Y4CNS2 [P2/m] was studied in HSE06, where its atomic volume equals 18 A^3/atom. strontium yttrium platinum phosphide (SrYPt2P2) [P-3m1] was studied in vdW-DF-cx, where its density of states N(E) averaged over approximately E_F ± 0.4 eV equals 0.344 states/eV per atom.